- Al2Ga3InN6 (P2, monoclinic), neutral gallium vacancy defect (site 2 of 2), 24-site supercell: PBEsol+D3(BJ) calculated largest eigenvalue gap in the neighborhood of the Fermi level 0.944 eV, calculated E_LUMO − E_HOMO 0.000 eV
- Hf2ZrSe5S (Cm, monoclinic): SevenNet-0+D3(BJ) (machine-learned potential) heat of formation -1.4 eV atom⁻¹
- c-Zr3N4, rhodium atom occupying a zirconium lattice site, x_Rh = 16.7%: AK13 net magnetic moment of the simulation cell (spin only) 0.991 μB, maximum spin magnetic moment on a single atom 0.483 μB
- In2MgAs2, (10-10)-oriented slab, thickness: approx. 10 Å, indexing: ordered cell, substitution: Tl for outermost In: HSE06 near-Fermi-level density of states (DOS, window half-width ≈ 0.2 eV) 0.495 states/eV per atom